First-principles data

Compound  Space group  Case  Theory  Remark  Isotropic ⁶⁹Ga hyperfine coupling a [MHz]  Axial ⁶⁹Ga hyperfine coupling b (A∥ = a + 2b) [MHz]
α-gallium nitride  -  Ru dopant on a Ga site (RuGa), charge +2, spin 1/2, about Cs symmetry, nucleus: Ga with 4 N at 1.92 to 2.03 Å, 3.2 Å from the atom with the most spin, mean of 2 alike  DFT-HSE06  the isotropic part lacks core polarization  6.80  1.94
beta-Ga2O3  C2/m  In on Ga's site next to a vacancy of O, charge +1, spin 1/2, on the Ga site with 4 O at a mean 1.84 Å and the O site with 3 Ga at a mean 1.91 Å, about Cs symmetry, nucleus: Ga with 4 O at 1.82 to 1.92 Å, 5.6 Å from the atom with the most spin  PBEsol on HSE06 geometries  this charge is never the stable one; the isotropic part lacks core polarization  46.0  0.90
zinc blende gallium phosphide  F$\bar{4}$3m  Ru dopant on a Ga site (RuGa), charge -1, spin 1, about C3v symmetry, nucleus: Ga with 4 P at 2.34 to 2.37 Å, 3.85 Å from the atom with the most spin, mean of 6 alike  DD-PBE0 on HSE06 geometries  the ground state is unsure; the isotropic part lacks core polarization  71.2  2.57